Simulation summary

crystal  space group  case  functional  remark  activation barrier for capture of an electron at charge +3, Marcus model [eV]
monoclinic HfO2  P21/c  complex of a fluorine atom occupying an oxygen lattice site and a missing oxygen atom, on the O site with 3 Hf neighbours at a mean 2.08 Å and the O site with 3 Hf neighbours at a mean 2.08 Å, net spin 0 μB at charge +3 and 1 μB at charge +2  DFT (r2SCAN)  the pair isn't bound at some charges; such barriers missed their lab check, and real ones can be far lower  0.09